Within r2SCAN+rVV10, ordered Sb2Se0.75S2.25 (space group P-1) is found to have a shear modulus of 16 GPa and a Young's modulus of 41 GPa.
Within HSE06, Ba2SrY2Cu2PtO10 (space group C2/m) is found to have a computed least direct gap of 3.68 eV.
Within r2SCAN, the (100) surface of Cs2Li2GeO4 (space group P-1) is found to have a surface energy of 0.34 J/m².
Within r2SCAN, cubic inverse perovskite Ca3GeO is found to have a shear modulus of 55.6 GPa and a Young's modulus of 130 GPa.
ferrous pseudobrookite (FeTi2O5) was studied in UppASD on a fit to orders in HSE06, where its Néel temperature that the spin dynamics takes equals 26 K.
Within r2SCAN+rVV10, Ca5Bi2Te2S6 (space group P-3m1) is found to have an energy of formation of -1.75 eV per atom.
Ca2TiO4 (space group I4/mmm) was studied in r2SCAN, where its largest atomic moment equals 0.33 μB, its magnetisation equals 0.00 T, its size of the spin polarisation at Fermi level equals 100 % and its lead of parallel spins over the best other order equals 29 meV per magnetic atom.
Within r2SCAN, the V7W2Mo2 (112) surface (space group C2/m) is found to have a work function of 4.69 eV.
The (110) surface of Li3Zn2SbO6 (space group C2/m) was studied in r2SCAN, where its surface energy equals 0.98 J/m².
Within r2SCAN, ZnRuO4 (space group Cmmm) is found to have a net moment of 0.00 μB per atom.
Fe2TcAl (space group Fm-3m) was studied in r2SCAN, where its volume equals 12.9 Å³ per atom.
Hf6Co8Be15 (space group Fm-3m) was studied in r2SCAN (remark: the magnetic order is undecided), where its largest atomic moment equals 0.74 μB, its magnetisation equals 0.00 T, its size of the spin polarisation at Fermi level equals 0.00 % and its lead of parallel spins over the best other order equals -3 meV per magnetic atom.
calcite-type VBO3 was studied in PBEsol+DMFT at 600 K, paramagnetic, where its largest instantaneous local moment along one axis by DMFT equals 2.16 μB, its paramagnet's largest lasting local moment along one axis by DMFT equals 1.98 μB and its gap of the paramagnet by DMFT equals 1.46 eV.
Hf3Se4 (space group P63/m) was studied in r2SCAN, where its volume equals 24.3 Å³ per atom.
Experimentally, TiS2 (P-3m1) has a formation enthalpy of -407.1 kJ/mol (298 K). cubic TiS2 was studied in r2SCAN, where its energy of formation equals -1.48 eV per atom.
Within r2SCAN, Ru7Rh (space group P-6m2) is found to have a density of 12.45 g/cm³, an energy above competing phases of 5 meV/atom, a cohesive energy of 6.19 eV/atom and a states at Fermi level of 0.84 per eV per atom.